Calculated properties

aqueous-solution reaction H2O2 + Si(OH)3(Ge(SiH3)3) ⇌ H2O + Si(OH)3(OGe(SiH3)3), read left to right, undissociated species, c = 1 mol/L, pure H2O as implicit solvent only | ωB97M-V/SMD//B3LYP-D4 (remark: checked against only a few measurements) | reaction free energy at 25 °C -440.0 kJ mol⁻¹ | electronic energy difference ΔE_el (products minus reactants) -458.5 kJ mol⁻¹
V_In near the interface of Al2O3 with cation-terminated In0.5Ga0.5As(001), 6.4 Å into the In0.5Ga0.5As from interface 2, the lower cation-terminated (001) face of In0.5Ga0.5As against Al2O3, at a site bonded to 4 As | HSE06 (remark: one site in one model; the defect moves or rebonds away from this site) | total spin moment in charge state +3 0.00 μ_B | R_min(As-As) across the vacancy (charge +3) 2.47 Å
the reaction Mo(CH2CHCH2)Cp(CO)2* + O* → Mo(CH2CHCH2)Cp(CO)* + CO2* on Mo(321) | harmonic transition-state theory on optB88-vdW//rev-vdW-DF2 (remark: the same calculation in rev-vdW-DF2 missed its lab check on barriers; an adsorbate's ring lies on the surface, and has nearly left its metal; the barrier may be too low, as DFT didn't follow the whole path) | log10 of the forward rate constant in s⁻¹ at 200 °C, per site at unit coverages -11.6 | log10 of the forward rate constant in s⁻¹ at 300 °C, per site at unit coverages -7.3 | log10 of the forward rate constant in s⁻¹ at 400 °C, per site at unit coverages -4.2 | log10 of the reverse rate coefficient in s⁻¹ per surface site at 300 °C, for unit coverages of the reacting species -4.0
HfO2-covered Ge(001), Ge atom (bonded to 3 Ge at 2.50 to 2.54 Å; 0.0 Å from the defect's centre; 0.2 Å into the Ge from the interface) at a Ge dangling bond (backed by three Ge) (charge -1; 0.2 Å into the Ge from the interface) in a stack | HSE06 ΔSCF (remark: atoms' shifts narrowly missed their lab check; one small model of the interface; includes a wider rearrangement of the stack) | Ge 2p core-level shift relative to the mean binding energy inside defect-free Ge -1.18 eV
clean wurtzite ZnO(10-10) slab, ordered monolayer of the carboxylic acid C11H5F17O2 (R-COOH → RCOO* + H*, R = 1H,1H,2H,2H-perfluorodecyl, H* on a surface anion), packing density 2.39 molecules/nm², 2 per supercell | rev-vdW-DF2 (remark: this kind of calculation missed its lab check) | SAM thickness (uncoated surface's top atom to molecules' top atom, H atoms excluded) 10.3 Å
ZrSiO4 (I41/amd), In on Si's site, in the growth that favours it most, with chemical potentials relative to the elements of -2.98 eV for In and -7.11 eV for Si | r2SCAN with HSE06 band edges (remark: not converged with the cell's size; not checked against measurements) | ΔE_f(q = +3) with the Fermi energy at the VBM 1.72 eV | ΔE_f(q = +2) with the Fermi energy at the VBM 2.03 eV | ΔE_f(q = 0) with the Fermi energy at the VBM 4.83 eV | ΔE_f(q = -1) with the Fermi energy at the VBM 5.78 eV | ΔE_f(q = -2) with the Fermi energy at the VBM 12.30 eV | ΔE_f(q = -3) with the Fermi energy at the VBM 17.37 eV
Si at the Σ19 symmetric tilt GB with boundary plane (116) and tilt axis [1-10] in bcc W, dopant on W site, 3.23 dopant atoms/nm² | r2SCAN + Landauer transport (remark: this method missed its lab check on pure metals' clean boundaries; the functionals differ widely on the added resistance; may not be converged) | solute-induced increase in specific grain boundary resistance 0.11 fΩ m² | ASR (area-specific resistance) 1.41 fΩ m² | average electron reflection coefficient 55.2 % | G/A (Landauer) 0.3927 ×10¹⁵ S/m²
zinc-blende SiC, boron-for-carbon substitution paired with an interstitial hydrogen atom, 3C polytype, charge +1, spin 1/2, about C2v symmetry, nucleus: Si with 3 C at 1.87 to 1.88 Å and 1 B at 2.01 Å, 2.01 Å from the atom with the most spin, mean of 2 alike | HSE06 (remark: probably depends on the cell's size; the isotropic part lacks core polarization) | eigenvalue of A(²⁹Si) closest to zero -13.7 MHz | ²⁹Si A-tensor principal component of second-largest magnitude 20.4 MHz | ²⁹Si principal hyperfine coupling constant of largest magnitude 21.6 MHz
a shorted capacitor of polar (Pca21) HfO2 (001) between Ti-ended TiN(111) electrodes, 8 cation planes thick, rock-salt TiN strained to fit the film, abrupt single-domain model, polarization counted from cubic fluorite, with 1/2 O removed and 1/2 F added for each outermost cation at its top interface, polarized away from the top interface | PBEsol on r2SCAN+rVV10 geometries (remark: not checked against measurements; includes any change in the interface's reconstruction) | energy change from the stoichiometric interface (relative to O2 and F2 at 0 K, uncorrected) 0.92 eV per O replaced
CF2 adsorbed on bare WC(0001), ending in W, coverage 1.14 per nm², intact | vdW-DF2 (remark: at best metastable, as a reacted form is lower in r2SCAN+rVV10) | shortest C_ads–W_surf bond distance 2.13 Å
monoclinic HfO2 (P21/c), Ta on Hf's site next to interstitial H, charge +1, spin 1/2, about C1 symmetry | PBEsol on HSE06 geometries (remark: this charge is never the stable one) | total hydrogen spin population 0.02 electrons | total hafnium spin population 0.12 electrons | total oxygen spin population 0.28 electrons | total tantalum spin population 0.57 electrons
the reaction 2 MoOCl4(g) + Si2H6(g) → MoSi2(s) + MoO2Cl2(g) + 3 Cl2(g) + 3 H2(g) | rev-vdW-DF2 (remark: this method missed its lab check, putting depositions too far uphill) | electronic reaction energy ΔE_r 4.33 eV | Gibbs reaction energy at 200 °C, all gases at 1 bar each 2.01 eV | Gibbs reaction energy at 300 °C, all gases at 1 bar each 1.57 eV | Gibbs reaction energy at 400 °C, all gases at 1 bar each 1.13 eV